First-principles data

compound	symmetry	system	functional	result	experimental value
Zr₂Ru₁₂Si₇	No. 174	Hf_Zr (18-fold site), substituted fraction x = 1/4	DFT-r2SCAN	a 9.440 Å; unit-cell parameter c 3.887 Å; average distance from the impurity site to the 18 nearest atoms 3.136 Å; ΔV/V (per-atom volumes) -0.124 %	-
Rh₆Sn₆SbS₅	No. 1	dopants far apart	DFT-r2SCAN	a 8.912 Å; b lattice parameter 8.909 Å; unit-cell parameter c 9.458 Å; minimum Sb–Sb separation 5.643 Å	-
Ti3Cu2Pb3	P-62m	-	DFT-r2SCAN	a 7.469 Å; unit-cell parameter c 3.117 Å; density 9.838 g/cm3; avg. NN distance r_NN 2.767 Å; avg. distance from Pb to its 12 NNs 3.061 Å	-
Sn₂GeSi₉	No. 156	As_Ge, substituted fraction x = 1/4	DFT-r2SCAN	a 3.970 Å; unit-cell parameter c 19.78 Å; average distance from the impurity site to the 4 nearest atoms 2.560 Å; ΔV/V (per-atom volumes) 0.003 %	-
ordered In₀.₆₂₅Al₀.₃₇₅Sb	No. 38	Sn_Sb (site 4 of 6), substituted fraction x = 1/16	DFT-r2SCAN	a 4.497 Å; b lattice parameter 9.062 Å; unit-cell parameter c 25.85 Å; average distance from the impurity site to the 4 nearest atoms 2.740 Å; ΔV/V (per-atom volumes) 0.036 %	-
Cu3SbTe4	I-42m	-	DFT-r2SCAN	a 6.078 Å; unit-cell parameter c 12.09 Å; density 6.122 g/cm3; avg. NN distance r_NN 2.596 Å; shortest interatomic distance 2.560 Å	-
Ga₄Al₂As₃Sb₃	No. 156	-	DFT-r2SCAN	a 4.183 Å; unit-cell parameter c 20.52 Å	-
PdSnSe4	-	Cu substituting for Pd in a sheet, 1 in 6	DFT-PBEsol	a 3.740 Å; b lattice parameter 6.412 Å; separation of the outermost nuclei along the surface normal 3.031 Å; average distance from the impurity site to the 6 nearest atoms 2.505 Å; relative change in area per atom -0.796 %	-
Ag₂Cu₃	No. 84	-	DFT-r2SCAN	a 5.988 Å; unit-cell parameter c 3.855 Å	-
Mn₂PtNi₃	No. 10	-	DFT-r2SCAN	a 3.734 Å; b lattice parameter 3.549 Å; unit-cell parameter c 5.960 Å; density 10.65 g/cm3; avg. NN distance r_NN 2.570 Å; avg. distance from Pt to its 12 NNs 2.605 Å	-
silica (SiO₂)	No. 155	-	DFT-r2SCAN	a 7.961 Å; unit-cell parameter c 7.856 Å; density 2.082 g/cm3; avg. NN distance r_NN 1.614 Å; shortest interatomic distance 1.609 Å	SiO2 (γ-tridymite (orthorhombic)): density = 2.26 g/cm³ (293 K)
CuBS2	I-42d	As substituting for B, 1 in 10	DFT-r2SCAN	a 5.018 Å; unit-cell parameter c 9.338 Å; average distance from the impurity site to the 4 nearest atoms 2.411 Å; ΔV/V (per-atom volumes) 4.547 %	-